crystal  case  functional  remark  ¹¹⁵In quadrupole coupling C_Q (eQV_zz/h) [MHz]  electric-field-gradient (EFG) asymmetry η
amorphous In-Zn-O with In:Zn = 5:1  In atom (bonded to 6 O; to 5 O without the defect; 3.32 Å from the defect) at an O vacancy holding two H (charge 0; as two H on metals; the missing O was bonded to 3 In; nearest metals In at 2.0 Å, In at 2.1 Å, In at 2.2 Å, In at 3.3 Å and Zn at 3.3 Å)  r2SCAN meta-GGA  such values missed their lab check, which had only other elements; a learned potential made the glass  -110  0.57